DFT results

A neutral tungsten antisite on the niobium site (WNb) in NbWSe4 (Pmmn) (24-atom cell) was studied in DFT-LDA (remark: doubtful), where its near-Fermi-level density of states (DOS, window half-width ≈ 0.4 eV) equals 0.381 states/eV per atom. Within DFT (PBE), Fe2TiO5 (001) (Cmcm) (10.1 Å film) (remark: not the ground state) is found to have a surface energy σ of 0.67 J m⁻². Within DFT (PBE), the (001) surface of diamond cubic Si (Fd-3m) (15.0 Å film, hydrogen-capped) is found to have a centre-to-centre vertical distance between the film's highest and lowest atoms other than hydrogen of 13.62 Å and a closest contact distance among atoms other than hydrogen of 2.356 Å. Within DFT (PBEsol), CoFe (Cmmm) is found to have a net magnetic moment μ of 2.17 Bohr magnetons per atom. Experiment gives CoFe (CuZn type, Pm-3m) a saturation moment per atom of 2.35 μB (0 K, ordered state). Within DFT (PBEsol), an indium-for-silicon substitution (InSi) in Ge3Si (P-4m2) (1 in 16) is found to have a lattice constant a of 3.974 Å, a lattice parameter c of 5.624 Å, a mean distance between the dopant and its 4 nearest neighbours of 2.561 Å and a volume change per atom of 0.937 %. rock-salt LaS (001) (Fm-3m) (14.5 Å film) was studied in PET-MAD-S 1.6 (machine-learned potential), where its surface energy σ equals 0.62 J m⁻². Within DFT (PBE), a gallium-for-platinum substitution (GaPt) (site 1 of 3) in Pt3NiSi4 (Pm) (16.7% Ga) is found to have a lattice constant a of 5.474 Å, a b lattice parameter of 3.626 Å, a lattice parameter c of 5.971 Å, a mean distance between the dopant and its 10 nearest neighbours of 2.659 Å and a volume change per atom of 1.492 %. Within DFT (PBE), a neutral C interstitial in Sn4C3Ge (R3m) (32-atom cell) is found to have a near-Fermi-level density of states (DOS, window half-width ≈ 0.4 eV) of 0.179 states/eV per atom.